Within r2SCAN, MgBeSi2As4 (space group I-4) is found to have a G-modulus of 44 GPa and a Young modulus of 109.2 GPa.

Within r2SCAN, Ti3SiC (space group Cmcm) is found to have a G-modulus of 114 GPa and a Young modulus of 281 GPa.

Within r2SCAN, Mn6Co5Ge (space group Cmmm) is found to have a G-modulus of 100 GPa and a Young modulus of 227 GPa.

Sr2Pt7Al12 (space group P-6) was studied in r2SCAN, where its G-modulus equals 48 GPa and its Young modulus equals 129 GPa.

Pd5TlAs (space group P4/mmm) was studied in r2SCAN, where its G-modulus equals 53 GPa and its Young modulus equals 142 GPa.

Within r2SCAN, intermetallic CoGa3 (space group P42/mnm) is found to have a G-modulus of 71 GPa and a Young modulus of 176 GPa.

Within r2SCAN, Y4Al2O9 (space group P21/c) is found to have a G-modulus of 70 GPa and a Young modulus of 181 GPa.

Within r2SCAN, Cu4S3Br (space group Pmn21) is found to have a G-modulus of 17 GPa and a Young modulus of 47 GPa.